Mg₄Sb₂O₉ in P3̄c1, No. 165 | r2SCAN with HSE06 band edges | p type limit above valence band: 1.74 eV | n type limit below conduction band: 0.09 eV
HfZrO₄ in P4̄m2, No. 115 | r2SCAN with HSE06 band edges | p type limit above valence band: 1.91 eV
C16H15NO3S2 in P-1 | r2SCAN+rVV10 with HSE06 band edges | p type limit above valence band: -0.02 eV | n type limit below conduction band: 1.71 eV
SrLu₂O₄ in Pnma, No. 62 | r2SCAN with HSE06 band edges | p type limit above valence band: 0.38 eV | n type limit below conduction band: 0.26 eV
LaZnPO in P4/nmm, No. 129 | r2SCAN with HSE06 band edges | p type limit above valence band: 0.01 eV | n type limit below conduction band: 0.03 eV
rhombohedral BaBiO3 in R-3 | r2SCAN with HSE06 band edges | p type limit above valence band: 0.31 eV
AgHg₂AlS₄ in I4̄2m, No. 121 | r2SCAN with HSE06 band edges | p type limit above valence band: 0.67 eV | n type limit below conduction band: 0.01 eV
Mg₂Ge₃O₈ in C2/m, No. 12 | r2SCAN with HSE06 band edges | p type limit above valence band: 1.76 eV | n type limit below conduction band: 0.77 eV
Cu₂CdGeSe₂S₂ in C2, No. 5 | r2SCAN with HSE06 band edges | p type limit above valence band: 0.07 eV | n type limit below conduction band: 0.40 eV
La₂AgP₂O in C2/m, No. 12 | r2SCAN with HSE06 band edges | p type limit above valence band: -0.48 eV | n type limit below conduction band: -0.18 eV
Ba₂TiSnO₆ in Fm3̄m, No. 225 | r2SCAN with HSE06 band edges (remark: only lower bounds) | p type limit above valence band: 0.89 eV | n type limit below conduction band: 0.98 eV
HgCdTeSe in R3m, No. 160 | r2SCAN+rVV10 with HSE06 band edges | p type limit above valence band: -0.40 eV | n type limit below conduction band: -0.44 eV
B-Ta2O5 in C2/c | r2SCAN with HSE06 band edges | p type limit above valence band: 1.74 eV | n type limit below conduction band: -0.47 eV
Y(SeO₃)F in P2₁/m, No. 11 | r2SCAN with HSE06 band edges (remark: only lower bounds) | p type limit above valence band: 0.74 eV | n type limit below conduction band: 2.26 eV
NaCuTiS₃ in Pnma, No. 62 | r2SCAN with HSE06 band edges (remark: only lower bounds) | p type limit above valence band: -0.37 eV | n type limit below conduction band: -0.29 eV
La₂SiO₄Se in Pbcm, No. 57 | r2SCAN with HSE06 band edges (remark: only lower bounds) | p type limit above valence band: -0.13 eV | n type limit below conduction band: 1.23 eV
Zn₅TeSe₄ in I4̄m2, No. 119 | r2SCAN with HSE06 band edges | p type limit above valence band: -0.46 eV | n type limit below conduction band: -0.06 eV
BiI3 in P-31m | r2SCAN+rVV10 with HSE06 band edges | p type limit above valence band: 0.50 eV
FeSi₄P₄ in P1, No. 1 | r2SCAN with HSE06 band edges | p type limit above valence band: 0.52 eV | n type limit below conduction band: -0.38 eV
La₂Ag₂O₂TeSe in P4mm, No. 99 | r2SCAN with HSE06 band edges | p type limit above valence band: -0.44 eV | n type limit below conduction band: 1.17 eV
Ba₂GaGeN in P2₁/m, No. 11 | r2SCAN+rVV10 with HSE06 band edges | p type limit above valence band: -0.38 eV | n type limit below conduction band: -0.76 eV
In₃AlSb₄ in P4̄3m, No. 215 | r2SCAN+rVV10 with HSE06 band edges | p type limit above valence band: -0.55 eV | n type limit below conduction band: -0.42 eV
CaMg₂Bi₂ in P3̄m1, No. 164 | r2SCAN+rVV10 with HSE06 band edges | p type limit above valence band: -0.53 eV | n type limit below conduction band: -0.06 eV
PbAs2O6 in P-31m | r2SCAN with HSE06 band edges | p type limit above valence band: 0.61 eV | n type limit below conduction band: 1.03 eV
CdAl₄Sb₄S in R3m, No. 160 | r2SCAN+rVV10 with HSE06 band edges | p type limit above valence band: 0.04 eV | n type limit below conduction band: 0.53 eV
Y3Au3Bi4 in I-43d | r2SCAN+rVV10 with HSE06 band edges | p type limit above valence band: -0.19 eV | n type limit below conduction band: -0.19 eV
stannite Cu₂ZnGeSe₄ in I4̄2m, No. 121 | r2SCAN with HSE06 band edges | p type limit above valence band: 0.07 eV | n type limit below conduction band: 0.29 eV